When La2SrSe3 (space group Immm, orthorhombic) is calculated with r²SCAN+rVV10, the unscreened free-carrier plasma energy ħω_p is 4.25 eV, the minimum Drude plasma frequency over polarization directions is 3.48 eV, the lowest plasmon frequency is 11.32 eV, the solar absorptivity of the opaque material is 55 %, the light transmittance τ_v of a 10 nm layer is 74 % and the width of the hyperbolic region is 0.00 eV.